DFT results

* HF(aq) + Sc(OH)₂(OScF(OH)(H₂O))(H₂O)(aq) → ScF₂(OH)(H₂O)(aq) + Sc(OH)₃(H₂O)(aq), 1 M undissociated species in pure water, implicit solvent only: ωB97M-V/SMD//B3LYP-D4 (remark: checked against only a few measurements; the continuum hydrates HF too weakly) Gibbs free energy of reaction at 25 °C -32.3 kJ mol⁻¹, electronic reaction energy -14.3 kJ mol⁻¹
* gas-phase ion-pair formation e⁻ + CrO2HEt → CrO2H⁻ + C2H5⁺ + e⁻: CCSD(T)//ωB97X-D3(BJ) (remark: not checked against measurements; some of this molecule's thresholds have a large triples correction) minimum energy thermochemically required for the reaction at 0 K 7.95 eV
* ligand exchange [Sn(H₂O)₅]²⁺ + CH₂N₅⁻ ⇄ [Sn(CH₃N₅)(OH)(H₂O)₂]⁺ + 2 H₂O in aqueous medium, ligand, in any protonation state: 5-aminotetrazolate: ωB97M-V/C-PCM//B3LYP-D4 with no outer waters (remark: the same calculation in ωB97M-V/SMD missed its lab check) log₁₀ K_bind (25 °C) 16.3
* gaseous NH2F, name: fluoroamine: B2GP-PLYP-D3(BJ)//ωB97X-D3(BJ) vertical IE 11.49 eV
* In-Zn-O in the amorphous phase (In:Zn at. ratio 5:1), O atom (of those within 4 Å) whose 1s level changes most at interstitial H (charge -1): LAK ΔSCF on r²SCAN geometries (remark: not checked against measurements; a learned potential made the glass; some sites include a lasting rearrangement of the glass; most sites probably have a lower form) 1σ spread of the O 1s core-level binding-energy shift over 8 sites 0.30 eV
* Si(100)-(2×1), with one Cl on each dimer atom, B2H6 adsorbed, 1.18 nm² cell: r²SCAN+rVV10 difference in cell dipole moment, after minus before adsorption (positive if its positive end points outward) 0.01 e Å, zero-point energy correction to the adsorption energy 0.02 eV, adsorption entropy from harmonic vibrational frequencies at 250 °C and 1 bar -110 J/(mol K)
* the gas-phase dissociative electron attachment e⁻ + ZrCpMe → ZrMe + Cp⁻: ωB97M-V//ωB97X-D3(BJ) (remark: not checked against measurements; a ground state's spin is unsure) minimum energy thermochemically required for the reaction at 0 K 2.71 eV
* BHCl₂(ads) → BHCl(ads) + Cl(ads) on the Cu(111) surface: optB88-vdW//rev-vdW-DF2 (remark: not checked against measurements) reaction energy E_rxn, non-interacting separate adsorbates -0.09 eV